Simulation summary

According to r2SCAN+rVV10, Cd3PI2Cl (Pm) has a hole mass (along b) of 0.20 m_e, a hole mass (along c) of 2.1 m_e and a hole mass (normal to the bc plane) of 5.4 m_e. At the r2SCAN+U level, Pb2CeCrO6 (P21/c) shows a volume of 14.0 Å³ per atom.